Simulation summary

compound, case, theory, remark, distance from the sheet's mid-plane [Å]
isolated Hf atom on substrate-free 1T-TiS₂ single layer with a cross-layer S vacancy pair on nearest-neighbour top and bottom sites, where the atom settles on the sheet, r2SCAN+rVV10, this method missed its lab check, 2.10